borophosphosilicate glass with three B and two P to 14 Si (modelled as Si28B6P4O75), reaction P-O + HBr → P-Br + H-O of one molecule with one P-O bond, at one 1.58 Å bond picked for a low transition state and for a low product, with the attacked P bonded to 4 O, and the leaving O to 1 P and 1 Si at an angle of 137° to the bond, in the product; r2SCAN+rVV10 (remark: the glass is a bond-switching model); P–O distance (attacked atom to leaving atom) 3.13 Å; d(P–Br) between the attacked atom and the Br from the molecule 2.18 Å; distance between the Br of the molecule and the transferred H 4.56 Å; r(leaving O···transferred H) 0.98 Å